1. bismuth oxyiodide [C2/m]: r2SCAN+D3(BJ) ρ 7.268 g/cm3, average nearest-neighbour interatomic distance 2.439 Å, a-axis lattice constant 11.68 Å, unit cell dimension b 4.164 Å, unit-cell edge length c 7.264 Å, lattice angle β of the conventional cell 114.5 ° [measured: BiOI (P4/nmm): density 7.92 g/cm³]
2. Cs2 H1 I1 Se1 [P21/m]: DFT (r2SCAN) ρ 3.557 g/cm3, average nearest-neighbour interatomic distance 2.688 Å, a-axis lattice constant 7.665 Å, unit cell dimension b 5.628 Å, unit-cell edge length c 10.33 Å, lattice angle β of the conventional cell 97.94 °